LaYHf2O7 [Imma], +1% biaxial strain in the (100) plane by SevenNet-l3i5 (machine-learned potential) -> energy relative to the unstrained structure 2.629 meV per atom, ⟨σ∥⟩ (tension positive) 3.047 GPa
Cd4Mg2S7Zn [R-3m], +2% biaxial strain in the (0001) plane, other dimensions held by PET-OMAD-S (machine-learned potential) -> energy relative to the unstrained structure 8.176 meV per atom, ⟨σ∥⟩ (tension positive) 3.373 GPa
Ge2Sb2Te5 [Cm], +3% uniaxial strain along [001] by MACE-MPA-0 (machine-learned potential) -> energy relative to the unstrained structure 3.329 meV per atom, uniaxial normal stress (compression negative) 1.035 GPa
Cl3K2Na [I4/mmm], -1% biaxial strain in the (001) plane by PET-MAD-S 1.6 (machine-learned potential) -> energy relative to the unstrained structure 0.985 meV per atom, ⟨σ∥⟩ (tension positive) -0.577 GPa
SiO2 [P6222], +0.75% uniaxial strain along [1-100] by non-SCC DFTB (tight binding) -> energy relative to the unstrained structure 0.283 meV per atom, uniaxial normal stress (compression negative) 0.942 GPa
N7TiZr6 [R-3m], +0.5% biaxial strain in the (0001) plane by PET-OMat-S (machine-learned potential) -> energy relative to the unstrained structure 0.726 meV per atom, ⟨σ∥⟩ (tension positive) 1.966 GPa
BiF3 [Pnma], -4.5% biaxial strain in the (001) plane, other dimensions held by PET-OMAD-S (machine-learned potential) -> energy relative to the unstrained structure 45.40 meV per atom, ⟨σ∥⟩ (tension positive) -13.02 GPa
Al2In4P3Sb3 [Cm], +3% biaxial strain in the (001) plane by DFT-PBEsol -> energy relative to the unstrained structure 16.60 meV per atom, ⟨σ∥⟩ (tension positive) 3.113 GPa
Ce3Tl [Pm-3m], +1% biaxial strain in the (001) plane by DFT (r2SCAN) (remark: doubtful) -> energy relative to the unstrained structure 0.512 meV per atom, ⟨σ∥⟩ (tension positive) 0.695 GPa
Cs2SiF6 [Fm-3m], +1% uniaxial strain along [111] by r2SCAN+D3(BJ) -> energy relative to the unstrained structure 0.126 meV per atom, uniaxial normal stress (compression negative) 0.202 GPa
Ge4PbSi2Sn [I-4], -2% biaxial strain in the (001) plane by DFT-PBE -> energy relative to the unstrained structure 6.652 meV per atom, ⟨σ∥⟩ (tension positive) -2.082 GPa
GeMoSi [I4mm], +2% biaxial strain in the (001) plane by DFT-PBE -> energy relative to the unstrained structure 14.22 meV per atom, ⟨σ∥⟩ (tension positive) 7.631 GPa
Co2AlPb2 [P-3m1], +1% biaxial strain in the (0001) plane by EAM (force field) -> energy relative to the unstrained structure 0.912 meV per atom, ⟨σ∥⟩ (tension positive) 0.667 GPa
MnP-type GeNi, -1% biaxial strain in the (001) plane by MACE-MPA-0 (machine-learned potential) -> energy relative to the unstrained structure 1.550 meV per atom, ⟨σ∥⟩ (tension positive) -1.833 GPa
As2Ga4InP3 [R3m], +1% uniaxial strain along [0001] by PET-OMAD-S (machine-learned potential) -> energy relative to the unstrained structure 0.885 meV per atom, uniaxial normal stress (compression negative) 1.250 GPa
WTiO4 [I-4m2], +2% biaxial strain in the (001) plane, other dimensions held by PET-MAD-S 1.6 (machine-learned potential) -> energy relative to the unstrained structure 16.46 meV per atom, ⟨σ∥⟩ (tension positive) 11.20 GPa